| compound | space group | theory | result |
|---|---|---|---|
| Ca₂V₃O₈ | P6₃ | r²SCAN+U | calculated smallest valence-to-conduction band separation at the same k-point 1.52 eV |
| K₄Fe₃F₁₂ | C2/m | r²SCAN+U | calculated smallest valence-to-conduction band separation at the same k-point 3.45 eV |
| Ba₃Sc₄O₉ | R-3 | DFT-r2SCAN | calculated smallest valence-to-conduction band separation at the same k-point 4.23 eV |
| Fe₃O₂(PO₄)₂ | P2₁/c | r²SCAN+U | calculated smallest valence-to-conduction band separation at the same k-point 1.01 eV |
| β1-potassium hexafluorouranate(IV) | - | r²SCAN+U | calculated smallest valence-to-conduction band separation at the same k-point 1.97 eV; calculated E_g (with SOC) 1.65 eV |
| Ca₂AlMoO₆ | P2₁/c | r²SCAN+U | calculated smallest valence-to-conduction band separation at the same k-point 1.18 eV |
| AgCu₂TaS₄ | P-42m | DFT-r2SCAN | calculated smallest valence-to-conduction band separation at the same k-point 2.51 eV; calculated E_g (with SOC) 1.97 eV |
| SiSeS | Ima2 | r²SCAN+rVV10 | calculated smallest valence-to-conduction band separation at the same k-point 2.79 eV |